Compound, Symmetry, Method, Remark, Highest optical phonon frequency at Γ [cm^-1]
HfTa4Nb5, P4/mmm, PET-OMat-S (machine-learned potential), without LO-TO splitting, 187